{"formula": "Bi3GaSb2O11", "sg": "Pc", "xc": "r²SCAN shifted to the HSE06 gap", "RI (long-wavelength limit)": 2.20, "ε_∞": 4.86, "n(589 nm)": 2.27, "Δn (long-wavelength limit)": 0.008, "birefringence at 589 nm": 0.010, "Abbe coefficient": 27}